DFT results

HSE06 ΔSCF on r2SCAN+rVV10 geometries predicts that a surface Al atom (bonded to 6 O; 0.9 Å below the surface's top heavy atom; one of 7 alike) of hydroxylated (0001) surface of α-Al2O3 with a bridging OH density of 15.3 nm⁻² has a binding energy offset of the aluminum 2p3/2 photoemission peak from the substrate's own peak of -0.05 eV.

PBEsol ΔSCF on r2SCAN+rVV10 geometries gives an Al atom (bonded to 2 C and Cl, and to O of the surface) of intact adsorbed AlMe2Cl on (0001) face of low quartz (α-SiO2), terminated by geminal silanols at 9.7 per nm² (coverage 0.70 per nm²) (remark: not checked against measurements) an Al 2p3/2 core-level shift with respect to Al bound to 2 C and Cl in gaseous dimethylaluminum chloride of -1.61 eV.

RPBE ΔSCF on r2SCAN+rVV10 geometries predicts that a surface Al atom (bonded to 6 Ni and 4 Al, and to Se of the adsorbate; level with the adsorbate-free surface's top heavy atom; one of 2 alike) beside reacted H2Se (split into Se (on Al and Ni) and 2 × H (on Ni)) on pristine NiAl (110) facet (coverage 1.08 per nm²) (remark: its lab check passed, but had no case like this; other products may be lower) has a binding energy offset of the aluminum 2p3/2 photoemission peak from the substrate's own peak of 0.33 eV.

r2SCAN ΔSCF on r2SCAN+rVV10 geometries predicts that a surface Al atom (bonded to 6 Ru and 2 Al, and to 2 F of the adsorbate; 0.2 Å above the adsorbate-free surface's top heavy atom) beside reacted SF6 (split into F3S (on Ru), 2 × F (on Al and Ru) and F (on Al)) on pristine RuAl (110) facet (coverage 1.00 per nm²) (remark: its lab check passed, but had no case like this; other products may be lower) has a binding energy offset of the aluminum 2p3/2 photoemission peak from the substrate's own peak of 1.42 eV, an initial-state Al 2p3/2 chemical shift referenced to the substrate signal of 1.24 eV and a final-state contribution to the Al 2p3/2 core-level shift relative to the substrate peak of 0.18 eV.

r2SCAN ΔSCF on r2SCAN+rVV10 geometries gives a surface Al atom (bonded to 3 N, and to Cl of the adsorbate; 0.1 Å above the adsorbate-free surface's top heavy atom) beside reacted HCl (split into Cl (on Al) and H (on N)) on bare AlN(10-10) (coverage 1.08 per nm²) (remark: its lab check passed, but had no case like this; other products may be lower) a binding energy offset of the aluminum 2p3/2 photoemission peak from the substrate's own peak of 0.80 eV, an initial-state Al 2p3/2 chemical shift referenced to the substrate signal of 0.56 eV and a final-state contribution to the Al 2p3/2 core-level shift relative to the substrate peak of 0.24 eV.